Computed values

orthorhombic BaGdO$_{2}$F (space group Imma) / HSE06 / scattering efficiency of the strongest Raman line above 50 cm⁻¹ in HSE06: 63.8 10⁻⁹ per cm and steradian / scattering efficiency of all the Raman lines above 50 cm⁻¹, longitudinal ones aside, in HSE06: 258.9 10⁻⁹ per cm and steradian / share of the strongest Raman line in the spectrum's area, in HSE06: 25 % / highest vibration at Γ, without the longitudinal shift, in HSE06: 609 cm⁻¹